[r2SCAN with HSE06 band edges] crystalline Zr3HfN4 on amorphous ZrO2 (remark: a learned potential made the glass; doubtful): p-SBH = 4.287 eV
[r2SCAN with HSE06 band edges] MgNb on amorphous SiO2 (remark: a learned potential made the glass; doubtful): p-SBH = 5.741 eV
[r2SCAN with HSE06 band edges] crystalline Ti3HfN4 on amorphous HfO2, with 7 O/nm² at the interface (remark: a learned potential made the glass; doubtful): p-SBH = 2.938 eV
[r2SCAN+rVV10 with HSE06 band edges] ML PbI2 in contact with CoSi2(111) (remark: this method failed a lab check: a barrier's change between two contacts, against spectra): p-SBH = 1.875 eV